DFT results

Q: What does PBEsol give for the (112) surface plane of V8ReGe [P2/m, no. 10]?
A: The work function Φ is 4.72 eV.

Task: estimate the r2SCAN result for the (121) surface plane of Pt2In3Al2 [Immm, no. 71].
Answer: work function Φ 4.17 eV

Q: What does r2SCAN give for the (0001) surface plane of Ti2InN MAX phase?
A: The work function Φ is 4.46 eV.

Q: What does r2SCAN give for the (10-2) surface of CoSi [P21/c] (no spin)?
A: The work function Φ is 5.02 eV.
In the lab, CoSi (P213) shows a work function of 4.87 eV (polycrystal).